DFT results

DFT-PBEsol gives diffusion of the pair of substitutional S and a vacancy on Ru sites along the Σ9 (221)[1-10] symmetric tilt grain boundary in CsCl-type RuAl (remark: not checked against measurements; the defect's lowest form includes an antisite, and might come apart) a segregation energy of the defect from the RuAl lattice interior (negative = trapped at the boundary) of -1.77 eV.